crystal & space group & system & theory & remark & result \\
\hline
rutile SnO₂ & P4₂/mnm & In atom occupying a Sn lattice site adjacent to an In atom occupying a Sn lattice site, charge 0, spin 1, about Cs symmetry, nucleus: O with 1 Sn at 2.13 Å and 2 In at 2.23 to 2.25 Å, with the most spin & DFT-HSE06 & - & isotropic hyperfine parameter a for ¹⁷O -24.7 MHz; axial component of the ¹⁷O hyperfine tensor, (A∥ − A_iso)/2 -66.6 MHz; nuclear quadrupole coupling constant of ¹⁷O -14.1 MHz; η 0.18; ∫(ρ↑ − ρ↓) dV over the atom's Voronoi cell 0.917 electrons; integrated s spin density inside the atomic PAW sphere 0.013 electrons \\
zircon-type HfSiO₄ & - & Si vacancy adjacent to a Ti atom occupying a Hf lattice site, charge -1, spin 1/2, about C2v symmetry, nucleus: Si with 4 O at 1.62 to 1.64 Å, 3.36 Å from the atom with the most spin, mean of 2 alike & DFT-HSE06 & the isotropic part lacks core polarization & smallest-magnitude principal value of the ²⁹Si hyperfine tensor 0.51 MHz; middle principal silicon-29 HFC value by magnitude -0.58 MHz; largest-magnitude principal value of the ²⁹Si hyperfine tensor 0.62 MHz \\
one H atom on defective freestanding ML 1H-MoS₂ (single S vacancy in the top plane) & - & permeation TS & HSE06-D3(BJ) on r²SCAN+rVV10 geometries & - & total magnetic moment μ_tot (spin contribution) 1 μB; magnitude of the largest atomic moment opposing the main one, in its PAW sphere 0.28 μB; maximum atomic magnetic moment, absolute value integrated over the PAW sphere 0.66 μB; theoretical E_gap(Γ) for a sheet supercell of 80 atoms 1.41 eV \\
monoclinic ZrO₂ & P2₁/c & Pb atom occupying a Zr lattice site, charge +1, spin 1/2, about C1 symmetry, nucleus: O with 2 Zr at 2.07 to 2.18 Å and 1 Pb at 2.11 Å, 3.03 Å from the atom with the most spin & DD-PBE0 on HSE06 geometries & - & isotropic hyperfine parameter a for ¹⁷O -0.57 MHz; axial component of the ¹⁷O hyperfine tensor, (A∥ − A_iso)/2 -3.24 MHz; nuclear quadrupole coupling constant of ¹⁷O -5.27 MHz; ∫(ρ↑ − ρ↓) dV over the atom's Voronoi cell 0.015 electrons \\
amorphous Si₃N₄ with 4.3 NH₂/nm² and 4.3 NH/nm² & - & band of the antisymmetric Si-C stretch of CH3 bonded to Si (mixed with the rock of CH3 bonded to Si; the lower in wavenumber of 2 such; 2 modes per cell) at the reacting site after the step N-H* + SiMe3(NMe2) → N-SiMe3* + HNMe2, supercell cross-section 1.2 nm² & DFT-PBEsol & not checked against measurements; one small patch, and a learned potential made the glass; the product may have lower forms; rough, from few k-points & I_IR per cell (in-plane, x + y) 250 km/mol \\
boundary diffusion of Cl along the commensurate (coincidence) Ir(111)/3C-SiC(111) interface, Si termination & - & commensurate 4:3 interface supercell, rotated 30°, SiC strained 1.9%/1.9% & RPBE & the same calculation in r2SCAN missed its lab check; an idealized interface & E_segr vs the solute in its ground-state site in bulk Ir (<0 = bound) -2.25 eV \\
ordered Mg₀.₅Zn₀.₅Se & P4̄m2 & Pt atom occupying a Mg lattice site, alloy with ordered site occupancies & DFT-HSE06 & - & nearest-neighbor Pt-Se distance (charge state +1) 2.47 Å; off-center displacement of Pt (charge state +1) 0.01 Å; nearest-neighbor Pt-Se distance (charge state 0) 2.48 Å; off-center displacement of Pt (charge state 0) 0.20 Å; nearest-neighbor Pt-Se distance (charge state -1) 2.41 Å; off-center displacement of Pt (charge state -1) 0.79 Å \\
β-Ga₂O₃ & C2/m & Ti atom occupying a Ga lattice site adjacent to a Li atom occupying a Ga lattice site, charge +1, spin 1, on the Ga site with 4 O at a mean 1.84 Å and the Ga site with 6 O at a mean 2.00 Å, about C1 symmetry, nucleus: Li with 4 O at 1.84 to 1.95 Å, part of the defect, 1.93 Å from the atom with the most spin & DFT-HSE06 & - & contact hyperfine coupling to the lithium-7 nucleus -2.91 MHz; ⁷Li dipolar hyperfine coupling T (A∥ = a_iso + 2T) -1.20 MHz; C_Q(⁷Li) 0.16 MHz; ∫(ρ↑ − ρ↓) dV over the atom's Voronoi cell -0.006 electrons; integrated s spin density inside the atomic PAW sphere -0.001 electrons; net p-electron spin within the atom's projector augmented-wave sphere -0.002 electrons \\
O vacancy in the interface region of SiO₂ on relaxed Si₀.₂₅Ge₀.₇₅(001) & - & 1.4 Å into the amorphous SiO2 from interface 1, total charge 0, reaction: Si-Si + H2 → Si-H + H-Si & DFT-r2SCAN & one path at one site in one model; not checked against measurements & transition-state energy, E_TS, with the bare neutral site and H₂ in the gas phase as the energy zero 2.58 eV \\
(100) surface of Si₀.₅Ge₀.₅ in the 2×1 reconstruction with one F at each end of every dimer & - & etch step F2(g) → F (on a further Ge) + F (on the site's neighbour Ge and a further Si), with the surface's Ge-Si parted (the first reaction of F2 near the Ge-Ge back bond of (*Ge)(*Si)(*SiF)GeF), near the site: one Ge that starts bonded to Si at 2.37, Ge at 2.43, Ge at 2.45 and Ge at 2.45 Å, 1.22 nm² cell & r²SCAN+rVV10 & one random arrangement of the alloy & change Δp in the outward component of the cell's electric dipole moment from the starting surface to the final state with products adsorbed -0.04 e Å \\
zircon-type ZrSiO₄ & - & O vacancy adjacent to a La atom occupying a Zr lattice site, charge -2, spin 1/2, about Cs symmetry, nucleus: O with 1 Si at 1.69 Å and 2 Zr at 2.11 to 2.32 Å, 2.32 Å from the atom with the most spin & r²SCAN on HSE06 geometries & - & nuclear quadrupole coupling constant of ¹⁷O -2.30 MHz; ∫(ρ↑ − ρ↓) dV over the atom's Voronoi cell 0.006 electrons \\
hydroxylated monoclinic HfO₂(1̄11) with 2.3 singly coordinated and 2.3 bridging OH groups per nm² & - & recoil ejection of OH from the surface, center-of-mass impulse on OH along the outward normal, with its O atom 1.22 Å below the highest atom and 2 O-Hf bonds to the substrate, cell area 1.31 nm², T = 0 K & r²SCAN+rVV10 on r²SCAN geometries & not checked against measurements & energy required to fully detach neutral OH without re-optimisation of either fragment 6.90 eV \\